PET-OMat-S (machine-learned potential) predicts that Sr3MgC8 (Cm) (remark: doubtful: the cell and its end members may not have kept one structure) has an energy of mixing from MgC2 and SrC2 in the C2/m structure of 39.83 meV/atom.
DFT (PBEsol) gives SrMg3C8 (Cm) (remark: doubtful: the cell and its end members may not have kept one structure) an energy of mixing from MgC2 and SrC2 in the C2/m structure of 60.70 meV/atom.